DFT results

crystal & case & functional & remark & axial hyperfine parameter b for platinum-195 (defined by A∥ = a + 2b) [MHz] \\
\hline
corundum (alumina) & platinum interstitial, charge +1, spin 1/2, about C1 symmetry, nucleus: Pt with 5 O at 2.02 to 2.31 Å and 1 Al at 2.19 Å, part of the defect and with the most spin & DFT-HSE06 & transition-metal guests' couplings missed their lab check; the orbital term is left out, and may be large & -302 \\